Computed values

compound  space group  system  method  remark  ²⁹Si a_iso [MHz]  anisotropic ²⁹Si hyperfine constant b (A∥ = a + 2b) [MHz]
diamond cubic Si  Fd-3m  interstitial Sc, charge +2, spin 1/2, about C3v symmetry, nucleus: Si with 4 Si at 2.33 to 2.48 Å and 1 Sc at 2.49 Å, 2.49 Å from the atom with the most spin  PBEsol on HSE06 geometries  the isotropic part lacks core polarization  -78.5  -1.88
quartz (silica)  P3221  Mg_Si-H_i associate, charge 0, spin 1/2, about C1 symmetry, nucleus: Si with 4 O at 1.61 Å, 1.61 Å from the atom with the most spin  DFT-HSE06  the isotropic part lacks core polarization  20.4  0.61
4H-SiC  P63mc  F on C's site next to a vacancy of C, 4H polytype, charge 0, spin 1/2, on the quasi-cubic site of C and the quasi-cubic site of C, about C1 symmetry, nucleus: Si with 4 C at 1.87 to 1.89 Å, 2.9 Å from the atom with the most spin  DD-PBE0 on HSE06 geometries  the isotropic part lacks core polarization  -32.5  -1.76
β-Si3N4  P63/m  Mg on Si's site next to a vacancy of N, charge -2, spin 1/2, on the N site with 3 Si at a mean 1.73 Å, about Cs symmetry, nucleus: Si with 3 N at 1.78 Å, with the most spin  DFT-HSE06  the isotropic part lacks core polarization  -844  -33.0